DFT results

* Ta4GeC3 [R-3m]: r2SCAN rigidity modulus 145 GPa, modulus of elasticity in tension 368 GPa
* Sm4IrTl [F-43m]: r2SCAN rigidity modulus 27 GPa, modulus of elasticity in tension 72 GPa
* ordered Hg0.3125Cd0.6875P2 [P1]: r²SCAN+rVV10 rigidity modulus 30 GPa, modulus of elasticity in tension 79 GPa
* cubic antiperovskite Sr3SbN: r²SCAN+rVV10 rigidity modulus 43 GPa, modulus of elasticity in tension 101 GPa
* ordered CoGe0.25Si1.75 [P-43m]: r2SCAN rigidity modulus 74 GPa, modulus of elasticity in tension 197 GPa
* W3Ni4Pt2 [Cmcm]: r2SCAN rigidity modulus 105 GPa, modulus of elasticity in tension 280 GPa
* Rb2MoS4 [Pnma]: r²SCAN+rVV10 rigidity modulus 11 GPa, modulus of elasticity in tension 27 GPa
* Ba2CO4 [Pnma]: r2SCAN rigidity modulus 43 GPa, modulus of elasticity in tension 112 GPa
* LiMnTa2O6 [R3]: r2SCAN rigidity modulus 82 GPa, modulus of elasticity in tension 211 GPa
* RbLuZr2O6 [R-3]: r2SCAN rigidity modulus 30 GPa, modulus of elasticity in tension 77 GPa
* Mn4Sb2O9 [P3c1]: r²SCAN+U rigidity modulus 64 GPa, modulus of elasticity in tension 168 GPa
* ordered Hf0.75Ti0.25C [R-3m]: r2SCAN rigidity modulus 190 GPa, modulus of elasticity in tension 454 GPa
* KTlZn2(BO3)2 [P-1]: r2SCAN rigidity modulus 14 GPa, modulus of elasticity in tension 37 GPa
* Ti2Mo2MnAlSi2 [I4/m]: r2SCAN rigidity modulus 94 GPa, modulus of elasticity in tension 238 GPa
* NbCoSi [Pnma]: PBEsol rigidity modulus 136 GPa, modulus of elasticity in tension 342 GPa
* Ba2HfTaO6 [P-3m1]: r2SCAN rigidity modulus 105 GPa, modulus of elasticity in tension 264 GPa